initially clean Al(111) with 4.8 H atoms added per nm², recoil ejection of AlH from the surface, kick along the outward normal to the group AlH as a whole, which has 3 Al-Al and 2 Al-H bonds to the surface and whose Al lies 1.49 Å below the highest atom, 0.83 nm² cell at 0 K
functional: r2SCAN meta-GGA
mean Bader charge on the bonded H neighbors before the kick: -0.85 e